DFT results

With r²SCAN+rVV10, we obtain for tetragonal YScSb (I4/mmm, No. 139) an interband ε2 (0.5 eV) of 16, an interband ε2 (0.75 eV) of 14, an interband ε2 (1 eV) of 20, an interband ε2 (1.25 eV) of 18, an interband ε2 (1.5 eV) of 13 and an interband ε2 (2 eV) of 7.7.